Simulation summary

## loss of a C atom from CCHCC* to the Ru(0001) surface, leaving CHCC* + C*
RPBE//rev-vdW-DF2 results
activation barrier from the adsorbed reactant: 1.10 eV

## reaction MoO(PhMe)* → Mo(PhMe)* + O* on Mo(110)
r2SCAN+rVV10//rev-vdW-DF2 results
remark: the same calculation in rev-vdW-DF2 missed its lab check; the saddle has no imaginary mode on a rigid slab
activation barrier from the adsorbed reactant: 0.85 eV